Relaxed structures from a DFT study of a free-standing 0.76 nm thick (10-10) film of Ti (P63/mmc); 6 atomic layers, both faces Ti-terminated and cut 0.85 Å above the next layer

They can include metastable forms, forms that only their symmetry keeps from distorting, and reference structures, such as a clean host or a free molecule. Many lattices were held, and may come from another functional.

A film (6 Ti atoms), relaxed in PBEsol:
6
Lattice="2.9357 0 0 0 4.6383 0 0 0 20.9" pbc="T T F"
Ti 1.468 1.16 7.661
Ti 0 3.479 8.453
Ti 0 1.16 10.026
Ti 1.468 3.479 10.874
Ti 1.468 1.16 12.447
Ti 0 3.479 13.239

A film (6 Ti atoms), relaxed in r2SCAN:
6
Lattice="2.9357 0 0 0 4.6383 0 0 0 20.9" pbc="T T F"
Ti 1.468 1.16 7.577
Ti 0 3.479 8.412
Ti 0 1.16 10.014
Ti 1.468 3.479 10.886
Ti 1.468 1.16 12.488
Ti 0 3.479 13.323

A film (6 Ti atoms, net moment 3.1 μB), relaxed in r2SCAN:
6
Lattice="2.9357 0 0 0 4.6383 0 0 0 20.9" pbc="T T F"
Ti 1.468 1.16 7.573
Ti 0 3.479 8.408
Ti 0 1.16 10.014
Ti 1.468 3.479 10.886
Ti 1.468 1.16 12.492
Ti 0 3.479 13.327
